First-principles data

[MACE-MPA-0 (machine-learned potential)] CrTiCN (Cm), (001)-plane biaxial strain: +3%, cell clamped out of plane: energy relative to the unstrained structure = 23.18 meV atom⁻¹, avg. in-plane stress (+ = tension) = 13.44 GPa
[DFT (PBEsol)] BaSrZr₂O₆ (Amm2), [100], [010] shear strain component = +2.25%: energy relative to the unstrained structure = 1.769 meV atom⁻¹, shearing stress (τ) = 1.750 GPa
[CHGNet 0.3.0 (machine-learned potential)] cupric oxide (P4₂/mmc), +2.4% strain applied along the [001] axis: energy relative to the unstrained structure = 3.307 meV atom⁻¹, uniaxial stress σ (positive in tension) = 3.848 GPa
[PET-OMat-S (machine-learned potential)] Hf₂Ti₃CN₄ (C2/m), +2% (100) biaxial strain: energy relative to the unstrained structure = 14.19 meV atom⁻¹, avg. in-plane stress (+ = tension) = 10.24 GPa
[PET-MAD-S 1.6 (machine-learned potential)] half-Heusler yttrium palladium bismuthide, +1% strain applied along the [110] axis: energy relative to the unstrained structure = 0.829 meV atom⁻¹, uniaxial stress σ (positive in tension) = 1.043 GPa
[rigid-ion Morse (force field)] SnGeSi2O8 (Imm2), +1.5% uniaxial strain along [010]: energy relative to the unstrained structure = 2.472 meV atom⁻¹, uniaxial stress σ (positive in tension) = 5.456 GPa
[GFN1-xTB (tight binding)] WMoS₄, two-dimensional structure, uniaxially strained by +1% along a shortest lattice vector: energy relative to the unstrained structure = 0.888 meV atom⁻¹, uniaxial stress (tension positive) = 0.922 N/m
[PBE+D3(BJ)] tungsten triselenide (P-42₁m), +0.8% (001) biaxial strain: energy relative to the unstrained structure = 0.178 meV atom⁻¹, avg. in-plane stress (+ = tension) = 0.143 GPa